Computed values

| compound | space group | case | method | result |
|---|---|---|---|---|
| MnFeNi2P2 | Pmn21 | +2% uniaxial strain along [100], other dimensions held | PET-OMat-S (machine-learned potential) | total energy per atom referenced to zero strain 3.638 meV atom⁻¹; longitudinal stress in uniaxial tension (+) or compression (−) 5.083 GPa |
| Ga2AlPAs2 | No. 156 | biaxial ε∥ = -1%, (0001) plane | PBE | total energy per atom referenced to zero strain 2.285 meV atom⁻¹; average of the two in-plane principal stresses (tension taken as positive) -1.643 GPa |
| collapsed tetragonal CaFe2As2 | I4/mmm | -1.6% biaxial strain in the (110) plane | TPSS | cell volume per atom 16 Å^3/atom |
| WMoSSe3 | No. 156 | biaxial ε∥ = +1.5%, (0001) plane | PBE+D3(BJ) | strain component in the direction normal to (0001) -0.566 % |